First-principles data

## (110)-oriented silicon in which every top surface atom carries one F atom, etch step (*Si)SiF3 → *SiF + SiF2(g) (SiF2 leaving; once the site has reacted with 2 F2), 1.25 nm² supercell
transition-state theory on RPBE//r2SCAN+rVV10 results
remark: r2SCAN+rVV10 missed its lab check on barriers
log₁₀ k at 25 °C (barrier crossing, k in s⁻¹): -9.1
log₁₀ k at 250 °C (barrier crossing, k in s⁻¹): 0.4
log₁₀ k at 600 °C (barrier crossing, k in s⁻¹): 5.5

## Cl-covered Si(001)-2×1, reaction GeH2(g) + Cl* → GeH2Cl* (insertion in a surface bond) at a surface Ge atom next to Si, 2.36 nm² cell
transition-state theory on rev-vdW-DF2//r2SCAN+rVV10 results
remark: not checked against measurements; a barrierless path may exist
log10[k(800 °C)/s⁻¹], starting from the adsorbed state: 12.1
log10[k(1000 °C)/s⁻¹], starting from the adsorbed state: 12.2

## a-SiO2 with a surface Si-CH3 concentration of 4.1 × 10¹⁴ cm⁻², etch step (*O)3Si(CH3) + HF(g) + H2O(g) → (*O)2SiF(CH3) + *OH + H2O(g) (HF breaking the Si-O back bond, with H2O as the proton's relay), reaction site: Si, initial bonds to O: 1.62, 1.64 and 1.67 Å, to C: 1.85 Å, bond broken: 1.62 Å, cell area: 1.45 nm²
transition-state theory on rev-vdW-DF2//r2SCAN+rVV10 results
remark: r2SCAN+rVV10 missed its lab check on barriers; may include the release of crowding strain; one patch of a glass that a learned potential made; one site of one small amorphous model
log base 10 of the per-second reaction rate constant of the adsorbed species at 25 °C: -2.9
log base 10 of the per-second reaction rate constant of the adsorbed species at 250 °C: 2.9
log base 10 of the per-second reaction rate constant of the adsorbed species at 600 °C: 5.9